formula, space group, functional, result
ScFe6Ge4, R-3m, r²SCAN, net magnetization 0.00 μ_B/atom
Ti₃O₃N₂, Cmcm, r²SCAN, D_calc 3.99 g/cm3; E_compound − E_competing phases 14 meV atom⁻¹; cohesive energy per atom 6.62 eV per atom
Pb₃CdSe₄, R3̄m, r²SCAN, "r2SCAN electron-phonon coupling constant λ at a doping of 0.05 holes per atom 0.597; Allen–Dynes log-average phonon frequency (0.05 holes/atom, r2SCAN) 9.5 meV; superconducting critical temperature T_c at a hole doping of 0.05 per atom (anisotropic theory, r2SCAN) 2.6 K; r2SCAN T_c for p-type doping of 0.05 holes per atom 2.3 K"
CaCdO2, R-3m, r²SCAN, net magnetization 0.00 μ_B/atom
TaNb₂Mo₂(001) slab, Cmcm, r²SCAN, specific surface energy 2.67 J/m^2
Ca₂Ni₂Cu, Cmce, r2SCAN+rVV10, D_calc 4.81 g/cm3; E_compound − E_competing phases 10 meV atom⁻¹; cohesive energy per atom 3.77 eV per atom; total density of states (TDOS) at E_F 0.53 per eV per atom
WOsB2, Amm2, "r2SCAN, from the Fermi surface", ⟨ħω_p⟩ 6.35 eV
RhZn₆(113) slab, C2/c, r2SCAN+rVV10, specific surface energy 1.29 J/m^2
pseudobrookite cobalt dititanate(023) slab, -, GGA-PBEsol, ionization energy 4.84 eV
Hf₂ZrSi₂, P4/mbm, r²SCAN, calculated bandgap 0.00 eV
Cu2FeGeS4, Pmn21, time-dependent r2SCAN, energy of the dominant peak in the electron energy-loss spectrum from time-dependent DFT 19.8 eV
HfVSi, P4/nmm, r²SCAN, bulk modulus B 172 GPa